1. Cr2ZrO8 (No. 164): r2SCAN formation enthalpy -2.3 eV atom⁻¹